formula & space group & system & theory & remark & result \\
\hline
orthorhombic BaSrAg$_4$Ge$_2$Si$_2$ & No. 38 & (001)-plane biaxial strain: +1.5% & r2SCAN meta-GGA & - & electronic DOS in a window of about ±0.2 eV centered on the Fermi energy 0.334 states/eV per atom; total energy per atom referenced to zero strain 3.302 meV/atom; mean biaxial stress (tension positive) 1.563 GPa \\
orthorhombic SnZn$_4$S$_5$ & No. 44 & - & HSE06 hybrid DFT & - & calculated E$_g$^dir 1.721 eV \\
orthorhombic CaZr$_2$Ir$_2$ & No. 69 & - & HSE06 hybrid DFT & - & electronic DOS in a window of about ±0.4 eV centered on the Fermi energy 0.549 states/eV per atom; highest Γ-point phonon frequency of the simulation cell 275.4 1/cm \\
HfZrTi2S8 & P3m1 & -3% uniaxial strain along [11-20] & MACE-MPA-0+D3(BJ) (machine-learned potential) & - & total energy per atom referenced to zero strain 8.539 meV/atom; stress along the uniaxial loading direction (positive for tension) -4.500 GPa \\
IrO2 & P42/mnm & +3% uniaxial strain along [001] & HSE06 hybrid DFT & - & electronic DOS in a window of about ±0.2 eV centered on the Fermi energy 0.395 states/eV per atom \\
La2Ag2ZnHgGa4 & C222 & - & DFT-LDA & - & mean atomic volume 20 Å^3/atom \\
RbK4CuSb2 & R-3m & - & GGA-PBEsol & - & E$_{form}$ -0.3 eV atom⁻¹ \\
KYS2 & R-3m & +2% biaxial strain in the (11-20) plane & HSE06 hybrid DFT & - & calculated E$_g$^dir 4.029 eV; total energy per atom referenced to zero strain 6.026 meV/atom; mean biaxial stress (tension positive) 1.809 GPa \\
tetragonal BeZnS$_2$ & No. 115 & (001)-plane biaxial strain: -1.5% & r2SCAN meta-GGA & - & calculated E$_{gap}$ 3.4 eV \\
tetragonal AgIn$_2$PSe$_2$ & No. 119 & under biaxial strain of +1% in the (001) plane, other dimensions fixed & HSE06 hybrid DFT & - & calculated E$_{gap}$ 0.8 eV \\
tetragonal Sr$_2$Zn & No. 139 & - & HSE06 hybrid DFT & without LO-TO splitting & top zone-centre optical mode 107 1/cm \\
tetragonal Mg$_5$PdIn & No. 123 & - & GGA-PBEsol & - & electronic DOS in a window of about ±0.2 eV centered on the Fermi energy 0.337 states/eV per atom \\
Sr2RuH6 & Fm-3m & +2% biaxial strain in the (001) plane & r2SCAN meta-GGA & - & lowest Γ-point phonon frequency excluding acoustic modes (imaginary reported as negative) 126.8 1/cm; average electronic part of the relative permittivity 3.956; zero-frequency electronic refractive index (directional average) 1.989; birefringence (n$_e$ − n$_o$) -0.007 \\
B20 RhSi & - & - & HSE06 hybrid DFT & - & calculated E$_{gap}$ 0.0 eV \\
hexagonal Sc$_3$CoAl$_3$Ge$_2$ & No. 189 & (10-10)-plane biaxial strain: +0.5% & PBEsol+DMFT & - & largest long-lived d-shell local moment in the paramagnetic state 0.080 Bohr magnetons; largest equal-time local magnetic moment of any d shell 1.375 Bohr magnetons; m*/m$_{band}$ 1.069 \\
tetragonal BaCuZn$_3$ & No. 107 & - & vdW-DF & doubtful: it includes the strain energy of another functional's geometry & E$_{form}$ -0.2 eV atom⁻¹ \\